[r2SCAN+rVV10] polar o-phase (Pca21) HfO2 (100) film with 4 layers of metal ions and vacuum on both sides, polar along c, each face carrying 2 H2O per 25 Å² surface cell (remark: not checked against measurements): percentage change from bulk in the separation of cation layers 1 and 2 (labelled from the surface inwards, mean of upper and lower faces) = 0.9 %, percentage change from bulk in the separation of cation layers 2 and 3 (labelled from the surface inwards, mean of upper and lower faces) = 0.3 %
[r2SCAN+rVV10] isolated slab with 12 metal-atom layers built from bulk antipolar Pbca ZrO2 in the (210) orientation, indices based on a 10.1 × 5.3 × 5.1 Å unit cell, bare surfaces (remark: this method missed its lab check): percentage change from bulk in the separation of cation layers 1 and 2 (labelled from the surface inwards, mean of upper and lower faces) = -17.5 %, percentage change from bulk in the separation of cation layers 2 and 3 (labelled from the surface inwards, mean of upper and lower faces) = 8.2 %, percentage change from bulk in the separation of cation layers 3 and 4 (labelled from the surface inwards, mean of upper and lower faces) = -4.6 %, percentage change from bulk in the separation of cation layers 4 and 5 (labelled from the surface inwards, mean of upper and lower faces) = 1.6 %, percentage change from bulk in the separation of cation layers 5 and 6 (labelled from the surface inwards, mean of upper and lower faces) = -1.0 %, percentage change from bulk in the separation of cation layers 6 and 7 (labelled from the surface inwards, mean of upper and lower faces) = 0.6 %
[r2SCAN+rVV10] polar o-phase (Pca21) Hf0.5Zr0.5O2 (001) film with 6 layers of metal ions and vacuum on both sides, polar axis c, Hf and Zr in alternate planes, with 1 × (3 O replaced by 2 N) on each face per 26 Å² cell, faces named by its polarization as cut (remark: not checked against measurements; the film left that phase as it relaxed, and what it became depends on the search): bulk-referenced out-of-plane strain between cation planes 1 and 2 (labeled from the face with positive bound polarization charge) = -3.9 %, bulk-referenced out-of-plane strain between cation planes 2 and 3 (labeled from the face with positive bound polarization charge) = 2.9 %, bulk-referenced out-of-plane strain between cation planes 3 and 4 (labeled from the face with positive bound polarization charge) = 3.7 %, bulk-referenced out-of-plane strain between cation planes 4 and 5 (labeled from the face with positive bound polarization charge) = 2.6 %